DFT results

Q: What does r2SCAN+rVV10 give for CrB-type ZrPt?
A: The ΔHf is -1.2 eV per atom.
Measurements on it find a formation enthalpy of -190 kJ/mol.

Task: estimate the r2SCAN meta-GGA result for thulium manganite (TmMnO3) [Pnma].
Answer: ΔHf -3.1 eV per atom